formula & symmetry & system & method & remark & result \\
\hline
Li2N2S3O3 & C2, No. 5 & uniaxially strained by +2% along [100] & PBE+D3 & doubtful & hole mass (harmonic mean over directions) 1.994 m_e \\
ZrO2 & C2/m & on the lattice of TiO2 & DFT (r2SCAN) & doubtful: a control may not isolate what it is meant to, or may not be quite as described & hole mass (harmonic mean over directions) 3.606 m_e \\
SnMgSeTe & P3m1 & on the lattice of PbMgSeTe & RPBE & - & hole mass (harmonic mean over directions) 0.489 m_e \\
HfZrO4 & P4/nbm & on the lattice of HfTiO4 & DFT (PBEsol) & - & hole mass (harmonic mean over directions) 1.186 m_e \\
P2Se5 & Fdd2 & +2.4% biaxial strain in the (100) plane & PBE+rVV10L & - & hole mass (harmonic mean over directions) 0.718 m_e \\
LiCd5O3F5 & R3m, No. 160 & - & DFT (PBE) & doubtful & hole mass (harmonic mean over directions) 1.796 m_e \\
Na2Pb2Cl3I3 & P-4m2 & at 1 GPa & DFT (PBE) & - & hole mass (harmonic mean over directions) 0.582 m_e \\
SrPbAsBr & Pmm2, No. 25 & - & PBEsol+D3(BJ) & doubtful: the gap is so narrow that the bands may be inverted & hole mass (harmonic mean over directions) 0.784 m_e \\
Ga4Al4P7As & P3m1, No. 156 & uniaxially strained by +1% along [0001] & GLLB-SC & - & hole mass (harmonic mean over directions) 0.307 m_e \\
barium titanium oxide (BaTiO3) & Amm2, No. 38 & +1.5% (010) biaxial strain, out-of-plane dimension fixed & DFT (LDA) & doubtful & hole mass (harmonic mean over directions) 1.188 m_e \\
α-LiAlO2 & R-3m & +1.5% biaxial strain in the (0001) plane, other dimensions held & DFT (PBEsol) & - & hole mass (harmonic mean over directions) 1.764 m_e; energy relative to the unstrained cell 5.040 meV/atom; mean in-plane stress, positive in tension 7.054 GPa \\
Rb6AuCuO2 & P-6m2, No. 187 & - & PBE+D3(BJ) & doubtful & hole mass (harmonic mean over directions) 4.032 m_e \\
Zn2TiSnO6 & R3, No. 146 & - & DFT (PBE) & doubtful & hole mass (harmonic mean over directions) 1.298 m_e \\
Ga3P2N & Cc, No. 9 & - & DFT (PBEsol) & - & hole mass (harmonic mean over directions) 0.266 m_e \\
ScSbSeTe2 & P21/m, No. 11 & - & SCAN & - & hole mass (harmonic mean over directions) 0.337 m_e \\
GaAl3N4 & P3m1, No. 156 & (0001) biaxial strain, ε = +1.5% & mBJ & - & hole mass (harmonic mean over directions) 0.937 m_e \\
Al5GaAs4Sb2 & P1, No. 1 & - & DFT (LDA) & - & hole mass (harmonic mean over directions) 0.159 m_e \\
YB3O6 & Ibam & +1.2% biaxial strain in the (100) plane & r2SCAN+SOC & - & hole mass (harmonic mean over directions) 2.186 m_e; energy relative to the unstrained cell 3.564 meV/atom; mean in-plane stress, positive in tension 4.746 GPa \\
Sc2Ge2Te5 & P-3m1, No. 164 & P = 8 GPa & GLLB-SC & - & hole mass (harmonic mean over directions) 0.124 m_e \\
InGa2N3 & I-4m2, No. 119 & uniaxially strained by -2% along [001] & DFT (LDA) & - & hole mass (harmonic mean over directions) 0.236 m_e \\
La2ScAlO6 & Fm-3m, No. 225 & - & DFT (PBE) & doubtful & hole mass (harmonic mean over directions) 1.013 m_e \\
Ga2AlAs3 & P3m1, No. 156 & - & r2SCAN+D3(BJ) & - & hole mass (harmonic mean over directions) 0.177 m_e \\
Ba2SrZr3O9 & P4/mmm & - & DFT (PBE) & doubtful & hole mass (harmonic mean over directions) 1.280 m_e \\
4H-germanium carbide & - & (0001) biaxial strain, ε = +2% & DFT (r2SCAN) & - & hole mass (harmonic mean over directions) 0.369 m_e; energy relative to the unstrained cell 14.13 meV/atom; mean in-plane stress, positive in tension 9.177 GPa \\
Ba2SrTi3O9 & P4mm, No. 99 & (001) biaxial strain, ε = +2.4% & DFT (r2SCAN) & doubtful & hole mass (harmonic mean over directions) 1.223 m_e \\
NaBiTi2O6 & P4mm & - & optB88-vdW & doubtful & hole mass (harmonic mean over directions) 1.577 m_e \\
dirubidium telluride (Rb2Te) & P63/mmc, No. 194 & - & DFT (PBE) & - & hole mass (harmonic mean over directions) 0.459 m_e \\
KLaPdO3 & C2/m, No. 12 & +1.6% (010) biaxial strain, out-of-plane dimension fixed & DFT (PBE) & doubtful & hole mass (harmonic mean over directions) 3.295 m_e \\
CsNaF2 & R-3m, No. 166 & - & revPBE & doubtful & hole mass (harmonic mean over directions) 2.463 m_e \\
MgZn4O5 & R3m & at 10 GPa & DFT (r2SCAN) & - & hole mass (harmonic mean over directions) 0.746 m_e \\
Ge4Se3S & Cmc21, No. 36 & - & DFT (LDA) & - & hole mass (harmonic mean over directions) 0.311 m_e; energy relative to the Pm order -0.292 meV/atom \\
Zn4SeTe3 & I-42m, No. 121 & - & DFT (PBE) & - & hole mass (harmonic mean over directions) 0.195 m_e \\